Computed values

Within GGA-PBE, manganic fluoride (MnF3) (Pm-3m) is found to have a net magnetic moment μ of 1.00 Bohr magnetons per atom.
KNa2Sb (Fm-3m) was studied in r2SCAN+rVV10, where its net magnetic moment μ equals 0.00 Bohr magnetons per atom.
Within GGA-PBE, I2OSr2 (Ibam) is found to have a net magnetic moment μ of 0.00 Bohr magnetons per atom.
Within r2SCAN+rVV10, caesium hexafluorozirconate (Cs2ZrF6) (P-3m1) is found to have a net magnetic moment μ of 0.00 Bohr magnetons per atom.
ScTi3Mn2Fe6 (P3m1) was studied in r2SCAN meta-GGA, where its net magnetic moment μ equals 1.12 Bohr magnetons per atom.
BrO4SbY4 (Cmmm) was studied in r2SCAN+rVV10, where its net magnetic moment μ equals 0.00 Bohr magnetons per atom.
Within r2SCAN+rVV10, sodium orthostannate (Na4SnO4) (I-4) is found to have a net magnetic moment μ of 0.00 Bohr magnetons per atom.
Within r2SCAN meta-GGA, CuPS4Tl2 (C2) is found to have a net magnetic moment μ of 0.00 Bohr magnetons per atom.
GeKMgSe3 (Cm) was studied in GGA-PBE, where its net magnetic moment μ equals 0.00 Bohr magnetons per atom.
AgSbYb (Pnma) was studied in GGA-PBE, where its net magnetic moment μ equals 0.00 Bohr magnetons per atom.
ordered Cs0.5Li0.5F (C2/c) was studied in HSE06 hybrid DFT, where its net magnetic moment μ equals 0.00 Bohr magnetons per atom.
scheelite-type thallous perrhenate was studied in GGA-PBE, where its net magnetic moment μ equals 0.00 Bohr magnetons per atom.
iron trisulfide (FeS3) (Pnnm) was studied in GGA-PBE, where its net magnetic moment μ equals 0.00 Bohr magnetons per atom.
Within vdW-DF-cx, AuILa (P-3m1) is found to have a net magnetic moment μ of 0.00 Bohr magnetons per atom.
strontium diazide (Sr(N3)2) (C2/c) was studied in r2SCAN meta-GGA, where its net magnetic moment μ equals 0.00 Bohr magnetons per atom.
AsLi7Te2 (Cmcm) was studied in r2SCAN+rVV10, where its net magnetic moment μ equals 0.00 Bohr magnetons per atom.
Within r2SCAN meta-GGA, Cr2MnSe4 (Fd-3m) is found to have a net magnetic moment μ of 1.57 Bohr magnetons per atom.
Within r2SCAN+rVV10, hafnium(III) chloride (HfCl3) (P-62m) is found to have a net magnetic moment μ of 0.00 Bohr magnetons per atom.
Within r2SCAN meta-GGA, LaSe2Zr (R-3m) is found to have a net magnetic moment μ of 0.00 Bohr magnetons per atom.
Within r2SCAN meta-GGA, PaPt2Y (Fm-3m) is found to have a net magnetic moment μ of 0.27 Bohr magnetons per atom.
C5Ti8 (R-3m) was studied in r2SCAN meta-GGA, where its net magnetic moment μ equals 0.00 Bohr magnetons per atom.
B6NbOs2 (Cmcm) was studied in r2SCAN meta-GGA, where its net magnetic moment μ equals 0.00 Bohr magnetons per atom.
PdSTe (P-1) was studied in r2SCAN+rVV10, where its net magnetic moment μ equals 0.00 Bohr magnetons per atom.
Cs2CdCrCl6 (P4/mmm) was studied in r2SCAN+rVV10, where its net magnetic moment μ equals 0.40 Bohr magnetons per atom.